Relaxed structures from a DFT study of the ligand transfer F* + CCl4 → Cl* + CFCl3, which hands Cl to a top Hf atom (originally bonded to 5 F and 1 O) on amorphous HfO2 with 6.7 F per nm²

They can include metastable forms and reference structures, such as a clean host or a free molecule. Learned potentials proposed many of the starting structures, and made any amorphous part.

A slab (CCl4F8H6Hf28O55), relaxed in r2SCAN+rVV10 with the first 49 atoms held:
102
Lattice="11.0452 0 0 -0.3012 10.8186 0 0 0 30" pbc="T T F"
H 3.936 6.808 6
O 4.147 7.473 6.655
H 0.503 1.544 7.021
H 2.618 3.776 7.005
O 1.034 0.885 7.479
O 1.971 3.436 7.627
H 6.892 8.544 7.691
O 1.544 9.102 7.87
O 9.528 8.735 8.066
Hf 3.057 7.979 8.209
H 4.377 10.627 8.22
O 2.018 6.307 8.3
O 4.565 9.685 8.312
O 6.901 8.257 8.61
Hf -0.088 9.996 8.559
O 10.165 4.413 8.75
Hf 2.333 1.742 8.914
O 4.261 1.958 8.916
Hf 1.026 4.792 8.981
H 6.879 6.044 8.958
O 9.872 0.572 9.287
O 6.962 5.309 9.578
O 7.571 2.533 9.751
Hf 8.725 8.243 9.782
O 1.72 0.124 9.932
Hf 5.617 9.168 10.042
O 1.548 3.061 10.13
Hf 8.717 4.309 10.109
O 3.958 7.954 10.117
Hf 5.618 2.347 10.356
O 9.403 6.454 10.389
O 10.53 9.066 10.431
O 5.564 0.263 10.567
Hf 8.797 1.012 10.78
O 7.66 9.826 10.836
O 0.983 5.385 10.872
O 5.046 4.194 10.951
O 6.887 7.56 10.973
O 9.74 2.813 11.216
Hf 6.206 5.764 11.69
O 1.466 8.172 11.661
Hf 0.733 10.249 11.7
Hf -0.152 6.857 11.828
Hf 0.517 3.438 11.92
O 7.726 4.499 11.956
O 4.279 2.079 12.061
O 6.846 1.814 12.203
Hf 3.387 7.977 12.179
O 5.192 9.052 12.168
O 9.947 0.185 12.261
O 0.978 1.493 12.346
O 4.18 6.145 12.362
Hf 5.169 0.324 12.65
O 10.292 5.045 12.604
O 2.769 10.187 12.578
Hf 4.035 3.959 12.815
O 9.399 8.118 12.822
Hf 7.384 8.71 12.755
O 2.051 4.098 13.193
O 6.858 6.837 13.389
Hf 7.387 3.184 13.608
O 6.702 10.46 13.551
O 5.774 4.401 13.659
O 0.41 9.884 13.728
O 0.401 6.851 13.935
Hf 10.73 1.06 13.987
O -0.042 3.143 14.22
O 2.968 8.085 14.237
O 8.797 1.783 14.336
O 4.425 0.136 14.538
O 3.795 2.735 14.543
Hf 10.296 5.124 14.588
Hf 2.222 10.104 14.742
O 8.312 4.73 14.751
Hf 10.115 8.604 14.768
O 7.856 8.647 14.937
O 1.532 1.172 15.017
O 6.415 1.927 15.004
Hf 1.912 3.286 15.13
Hf 7.787 0.263 15.221
Hf 7.487 6.593 15.245
O 9.505 10.506 15.314
O 3.302 5.159 15.398
Hf 1.905 6.851 15.408
O 9.483 6.808 15.622
O 0.84 5.017 15.846
F 5.468 7.106 15.764
Hf 4.627 1.598 15.919
O 0.946 8.607 15.875
F 3.032 10.814 16.634
F 6.282 0.14 16.68
F 5.213 3.513 16.803
Hf 4.633 5.49 16.788
F 2.883 2.611 16.87
F 6.776 5.555 16.921
F 3.169 7.06 17.057
Cl 10.708 2.944 17.575
Cl 8.566 1.017 18.033
Cl 0.322 0.162 18.08
C 10.275 1.46 18.471
F 4.225 5.291 18.628
Cl 10.291 1.806 20.196

A slab (CCl4F8H6Hf28O55), relaxed in r2SCAN+rVV10 with the first 49 atoms held:
102
Lattice="11.0452 0 0 -0.3012 10.8186 0 0 0 30" pbc="T T F"
H 3.936 6.808 6
O 4.147 7.473 6.655
H 0.503 1.544 7.021
H 2.618 3.776 7.005
O 1.034 0.885 7.479
O 1.971 3.436 7.627
H 6.892 8.544 7.691
O 1.544 9.102 7.87
O 9.528 8.735 8.066
Hf 3.057 7.979 8.209
H 4.377 10.627 8.22
O 2.018 6.307 8.3
O 4.565 9.685 8.312
O 6.901 8.257 8.61
Hf -0.088 9.996 8.559
O 10.165 4.413 8.75
Hf 2.333 1.742 8.914
O 4.261 1.958 8.916
Hf 1.026 4.792 8.981
H 6.879 6.044 8.958
O 9.872 0.572 9.287
O 6.962 5.309 9.578
O 7.571 2.533 9.751
Hf 8.725 8.243 9.782
O 1.72 0.124 9.932
Hf 5.617 9.168 10.042
O 1.548 3.061 10.13
Hf 8.717 4.309 10.109
O 3.958 7.954 10.117
Hf 5.618 2.347 10.356
O 9.403 6.454 10.389
O 10.53 9.066 10.431
O 5.564 0.263 10.567
Hf 8.797 1.012 10.78
O 7.66 9.826 10.836
O 0.983 5.385 10.872
O 5.046 4.194 10.951
O 6.887 7.56 10.973
O 9.74 2.813 11.216
Hf 6.206 5.764 11.69
O 1.466 8.172 11.661
Hf 0.733 10.249 11.7
Hf -0.152 6.857 11.828
Hf 0.517 3.438 11.92
O 7.726 4.499 11.956
O 4.279 2.079 12.061
O 6.846 1.814 12.203
Hf 3.387 7.977 12.179
O 5.192 9.052 12.168
O 9.962 0.179 12.25
O 0.981 1.5 12.351
O 4.181 6.146 12.36
Hf 5.166 0.321 12.649
O 10.299 5.041 12.615
O 2.771 10.189 12.58
Hf 4.039 3.959 12.817
O 9.402 8.119 12.825
Hf 7.386 8.711 12.757
O 2.051 4.096 13.192
O 6.863 6.838 13.389
Hf 7.395 3.187 13.597
O 6.697 10.458 13.557
O 5.779 4.407 13.653
O 0.412 9.889 13.731
O 0.404 6.852 13.937
Hf 10.735 1.059 13.985
O 2.975 8.086 14.236
O 8.796 1.77 14.269
O -0.041 3.139 14.259
O 4.43 0.14 14.541
O 3.807 2.738 14.548
Hf 10.307 5.125 14.602
Hf 2.225 10.108 14.748
O 8.319 4.724 14.759
Hf 10.12 8.609 14.775
O 7.867 8.648 14.937
O 1.544 1.174 15.016
O 6.429 1.944 15.012
Hf 1.923 3.298 15.128
Hf 7.791 0.274 15.22
Hf 7.494 6.592 15.244
O 9.509 10.519 15.331
O 3.317 5.162 15.39
Hf 1.91 6.855 15.408
O 9.489 6.81 15.628
O 0.856 5.02 15.849
F 5.484 7.112 15.776
Hf 4.64 1.598 15.923
O 0.952 8.608 15.87
F 3.334 0.012 16.642
F 6.291 0.138 16.667
F 5.212 3.509 16.817
Hf 4.641 5.491 16.787
F 2.869 2.617 16.875
F 6.785 5.542 16.916
F 3.181 7.056 17.054
Cl 8.65 2.169 17.424
Cl 0.281 1.177 17.968
C 9.674 1.18 18.55
F 4.24 5.296 18.629
Cl 8.715 10.349 18.577
Cl 9.572 1.892 20.153

A slab (CCl4F8H6Hf28O55), relaxed in r2SCAN+rVV10 with the first 49 atoms held:
102
Lattice="11.0452 0 0 -0.3012 10.8186 0 0 0 30" pbc="T T F"
H 3.936 6.808 6
O 4.147 7.473 6.655
H 0.503 1.544 7.021
H 2.618 3.776 7.005
O 1.034 0.885 7.479
O 1.971 3.436 7.627
H 6.892 8.544 7.691
O 1.544 9.102 7.87
O 9.528 8.735 8.066
Hf 3.057 7.979 8.209
H 4.377 10.627 8.22
O 2.018 6.307 8.3
O 4.565 9.685 8.312
O 6.901 8.257 8.61
Hf -0.088 9.996 8.559
O 10.165 4.413 8.75
Hf 2.333 1.742 8.914
O 4.261 1.958 8.916
Hf 1.026 4.792 8.981
H 6.879 6.044 8.958
O 9.872 0.572 9.287
O 6.962 5.309 9.578
O 7.571 2.533 9.751
Hf 8.725 8.243 9.782
O 1.72 0.124 9.932
Hf 5.617 9.168 10.042
O 1.548 3.061 10.13
Hf 8.717 4.309 10.109
O 3.958 7.954 10.117
Hf 5.618 2.347 10.356
O 9.403 6.454 10.389
O 10.53 9.066 10.431
O 5.564 0.263 10.567
Hf 8.797 1.012 10.78
O 7.66 9.826 10.836
O 0.983 5.385 10.872
O 5.046 4.194 10.951
O 6.887 7.56 10.973
O 9.74 2.813 11.216
Hf 6.206 5.764 11.69
O 1.466 8.172 11.661
Hf 0.733 10.249 11.7
Hf -0.152 6.857 11.828
Hf 0.517 3.438 11.92
O 7.726 4.499 11.956
O 4.279 2.079 12.061
O 6.846 1.814 12.203
Hf 3.387 7.977 12.179
O 5.192 9.052 12.168
O 9.963 0.179 12.25
O 0.981 1.5 12.351
O 4.181 6.146 12.36
Hf 5.167 0.321 12.649
O 10.299 5.041 12.615
O 2.77 10.189 12.581
Hf 4.039 3.959 12.817
O 9.402 8.12 12.825
Hf 7.386 8.712 12.756
O 2.051 4.096 13.192
O 6.864 6.838 13.389
Hf 7.395 3.186 13.597
O 6.697 10.458 13.556
O 5.779 4.406 13.652
O 0.412 9.889 13.731
O 0.404 6.853 13.937
Hf 10.735 1.059 13.986
O 2.975 8.086 14.237
O 8.796 1.769 14.268
O -0.041 3.139 14.26
O 4.431 0.14 14.541
O 3.808 2.738 14.548
Hf 10.307 5.125 14.602
Hf 2.225 10.109 14.748
O 8.32 4.724 14.759
Hf 10.12 8.609 14.775
O 7.866 8.649 14.938
O 1.545 1.175 15.016
O 6.431 1.944 15.013
Hf 1.923 3.299 15.128
Hf 7.792 0.273 15.22
Hf 7.494 6.592 15.243
O 9.51 10.519 15.332
O 3.316 5.162 15.391
Hf 1.909 6.856 15.409
O 9.489 6.81 15.627
O 0.856 5.02 15.849
F 5.483 7.111 15.774
Hf 4.64 1.599 15.923
O 0.952 8.609 15.871
F 3.335 0.014 16.642
F 6.296 0.137 16.667
F 5.213 3.51 16.816
Hf 4.641 5.492 16.787
F 2.87 2.62 16.875
F 6.785 5.545 16.917
F 3.182 7.057 17.054
Cl 8.668 2.158 17.42
Cl 0.292 1.144 17.96
C 9.688 1.17 18.55
F 4.238 5.296 18.629
Cl 8.714 10.347 18.596
Cl 9.6 1.899 20.146

A slab (CCl4F8H6Hf28O55), relaxed in r2SCAN+rVV10 with the first 49 atoms held:
102
Lattice="11.0452 0 0 -0.3012 10.8186 0 0 0 30" pbc="T T F"
H 3.936 6.808 6
O 4.147 7.473 6.655
H 0.503 1.544 7.021
H 2.618 3.776 7.005
O 1.034 0.885 7.479
O 1.971 3.436 7.627
H 6.892 8.544 7.691
O 1.544 9.102 7.87
O 9.528 8.735 8.066
Hf 3.057 7.979 8.209
H 4.377 10.627 8.22
O 2.018 6.307 8.3
O 4.565 9.685 8.312
O 6.901 8.257 8.61
Hf -0.088 9.996 8.559
O 10.165 4.413 8.75
Hf 2.333 1.742 8.914
O 4.261 1.958 8.916
Hf 1.026 4.792 8.981
H 6.879 6.044 8.958
O 9.872 0.572 9.287
O 6.962 5.309 9.578
O 7.571 2.533 9.751
Hf 8.725 8.243 9.782
O 1.72 0.124 9.932
Hf 5.617 9.168 10.042
O 1.548 3.061 10.13
Hf 8.717 4.309 10.109
O 3.958 7.954 10.117
Hf 5.618 2.347 10.356
O 9.403 6.454 10.389
O 10.53 9.066 10.431
O 5.564 0.263 10.567
Hf 8.797 1.012 10.78
O 7.66 9.826 10.836
O 0.983 5.385 10.872
O 5.046 4.194 10.951
O 6.887 7.56 10.973
O 9.74 2.813 11.216
Hf 6.206 5.764 11.69
O 1.466 8.172 11.661
Hf 0.733 10.249 11.7
Hf -0.152 6.857 11.828
Hf 0.517 3.438 11.92
O 7.726 4.499 11.956
O 4.279 2.079 12.061
O 6.846 1.814 12.203
Hf 3.387 7.977 12.179
O 5.192 9.052 12.168
O 9.963 0.179 12.249
O 0.982 1.5 12.351
O 4.181 6.146 12.36
Hf 5.169 0.322 12.649
O 10.299 5.041 12.614
O 2.77 10.188 12.581
Hf 4.039 3.958 12.817
O 9.401 8.119 12.825
Hf 7.386 8.711 12.757
O 2.051 4.095 13.191
O 6.862 6.838 13.39
Hf 7.394 3.187 13.598
O 6.697 10.458 13.558
O 5.778 4.407 13.653
O 0.412 9.889 13.73
O 0.404 6.852 13.936
Hf 10.735 1.06 13.985
O 2.975 8.085 14.236
O 8.796 1.77 14.272
O -0.041 3.139 14.259
O 4.429 0.142 14.54
O 3.807 2.738 14.548
Hf 10.306 5.125 14.601
Hf 2.225 10.109 14.745
O 8.319 4.724 14.758
Hf 10.12 8.608 14.774
O 7.865 8.648 14.939
O 1.543 1.175 15.017
O 6.428 1.944 15.012
Hf 1.923 3.299 15.128
Hf 7.791 0.274 15.223
Hf 7.493 6.592 15.244
O 9.509 10.518 15.327
O 3.315 5.161 15.391
Hf 1.908 6.855 15.408
O 9.489 6.809 15.627
O 0.855 5.02 15.849
F 5.483 7.115 15.778
Hf 4.639 1.598 15.924
O 0.95 8.607 15.87
F 3.332 0.01 16.641
F 6.286 0.14 16.666
F 5.211 3.51 16.815
Hf 4.64 5.492 16.787
F 2.87 2.615 16.875
F 6.785 5.545 16.917
F 3.181 7.056 17.053
Cl 8.688 2.13 17.443
Cl 0.287 1.061 17.993
Cl 8.675 10.268 18.523
C 9.674 1.083 18.553
F 4.237 5.294 18.628
Cl 9.563 1.75 20.175

A slab (CCl4F8H6Hf28O55), relaxed in r2SCAN+rVV10 with the first 49 atoms held:
102
Lattice="11.0452 0 0 -0.3012 10.8186 0 0 0 30" pbc="T T F"
H 3.936 6.808 6
O 4.147 7.473 6.655
H 0.503 1.544 7.021
H 2.618 3.776 7.005
O 1.034 0.885 7.479
O 1.971 3.436 7.627
H 6.892 8.544 7.691
O 1.544 9.102 7.87
O 9.528 8.735 8.066
Hf 3.057 7.979 8.209
H 4.377 10.627 8.22
O 2.018 6.307 8.3
O 4.565 9.685 8.312
O 6.901 8.257 8.61
Hf -0.088 9.996 8.559
O 10.165 4.413 8.75
Hf 2.333 1.742 8.914
O 4.261 1.958 8.916
Hf 1.026 4.792 8.981
H 6.879 6.044 8.958
O 9.872 0.572 9.287
O 6.962 5.309 9.578
O 7.571 2.533 9.751
Hf 8.725 8.243 9.782
O 1.72 0.124 9.932
Hf 5.617 9.168 10.042
O 1.548 3.061 10.13
Hf 8.717 4.309 10.109
O 3.958 7.954 10.117
Hf 5.618 2.347 10.356
O 9.403 6.454 10.389
O 10.53 9.066 10.431
O 5.564 0.263 10.567
Hf 8.797 1.012 10.78
O 7.66 9.826 10.836
O 0.983 5.385 10.872
O 5.046 4.194 10.951
O 6.887 7.56 10.973
O 9.74 2.813 11.216
Hf 6.206 5.764 11.69
O 1.466 8.172 11.661
Hf 0.733 10.249 11.7
Hf -0.152 6.857 11.828
Hf 0.517 3.438 11.92
O 7.726 4.499 11.956
O 4.279 2.079 12.061
O 6.846 1.814 12.203
Hf 3.387 7.977 12.179
O 5.192 9.052 12.168
O 9.946 0.187 12.266
O 0.976 1.496 12.356
O 4.18 6.145 12.36
Hf 5.172 0.325 12.65
O 10.299 5.042 12.616
O 2.764 10.188 12.579
Hf 4.037 3.96 12.814
O 9.4 8.117 12.823
Hf 7.387 8.709 12.751
O 2.051 4.098 13.188
O 6.854 6.841 13.385
O 6.708 10.46 13.541
Hf 7.389 3.184 13.606
O 5.776 4.401 13.657
O 0.407 9.889 13.731
O 0.396 6.855 13.937
Hf 10.733 1.059 13.998
O -0.037 3.142 14.247
O 2.977 8.085 14.233
O 8.801 1.785 14.332
O 4.43 0.124 14.537
O 3.797 2.728 14.534
Hf 10.3 5.122 14.604
O 8.307 4.741 14.737
Hf 2.225 10.101 14.744
Hf 10.12 8.602 14.774
O 7.86 8.647 14.932
O 1.544 1.169 15.025
O 6.412 1.917 14.989
Hf 1.921 3.303 15.126
Hf 7.788 0.26 15.212
Hf 7.485 6.597 15.239
O 9.505 10.505 15.338
O 3.323 5.154 15.376
Hf 1.911 6.852 15.404
O 9.483 6.807 15.639
O 0.869 5.03 15.833
F 5.469 7.102 15.754
Hf 4.629 1.596 15.909
O 0.954 8.603 15.867
F 3.339 0.007 16.636
F 6.298 0.114 16.67
F 5.239 3.509 16.785
Hf 4.639 5.48 16.778
F 2.903 2.629 16.865
F 6.782 5.571 16.928
F 3.181 7.046 17.05
Cl 0.067 1.825 17.523
Cl 8.247 1.577 17.937
Cl 9.496 4.199 17.922
C 9.729 2.512 18.38
F 4.214 5.259 18.613
Cl 9.959 2.383 20.118
